{"formula": "AsCdPSn", "sg": "R3m", "xc": "PET-OMAD-S (machine-learned potential)", "remark": "metallic, and in good metals electrons carry most of the heat; the lattice part leaves out scattering by electrons, so may be too high", "lowest ω_opt(Γ) (< 0 if imaginary) [1/cm]": 44.74, "lattice thermal conductivity (κ_xx + κ_yy + κ_zz)/3 at 300 K [W/mK]": 8.452, "phonon thermal conductivity κ_ph in the plane normal to c at 300 K [W/mK]": 10.04, "κ_L along the c axis at 300 K [W/mK]": 5.287, "mean κ_lat of the monoisotopic crystal at T = 300 K [W/mK]": 8.668}
{"formula": "HfSe6TiZr", "sg": "Cm", "xc": "HSEsol+SOC", "calculated E_g [eV]": 0.4}
{"formula": "Ba2PdSr3", "sg": "Immm", "case": "biaxially strained by -1.6% in the (001) plane", "xc": "DFT-PBEsol", "lowest ω_opt(Γ) (< 0 if imaginary) [1/cm]": 30.03}
{"formula": "Ti3WRu4", "sg": "P4/mmm", "xc": "DFT-r2SCAN", "volume per atom [Å^3/atom]": 14}
{"formula": "TlInZnSiTe4", "sg": "I222", "xc": "DFT-HSE06", "electron effective mass m* [m_0]": 0.42}
{"formula": "BCa3O3P", "sg": "P6_3/mmc", "xc": "DFT-PBEsol", "B_0 [GPa]": 70}
{"formula": "NbPt3", "sg": "P4/mmm", "xc": "DFT-r2SCAN", "elastic constant C13 [GPa]": 191.1, "elastic constant C33 [GPa]": 382.0, "elastic constant C44 [GPa]": 97.46, "Poisson's ratio (Hill)": 0.338, "longitudinal sound speed in the polycrystalline material [km s⁻¹]": 4.554, "transverse elastic wave velocity in the polycrystal [km s⁻¹]": 2.250}
{"formula": "Cd2MgSeTe2", "sg": "Cm", "xc": "DFT (LDA)", "hole eff. mass (directional harmonic avg.) [m_0]": 0.206}
{"formula": "AsGeLa2Ni2", "sg": "P-6m2", "xc": "DFT-r2SCAN", "formation energy [eV atom⁻¹]": -1.0}
{"formula": "AgSb", "sg": "I4_1/amd", "xc": "DFT (LDA)", "density of states N(E) averaged over approximately E_F ± 0.2 eV [states/eV per atom]": 0.455}
{"formula": "AsCu2In4SbTe4", "sg": "C222", "xc": "r²SCAN0", "calculated direct band gap [eV]": 1.483}
{"formula": "Co2HfSi2", "sg": "I4/mmm", "xc": "AM05", "formation energy [eV atom⁻¹]": -0.9}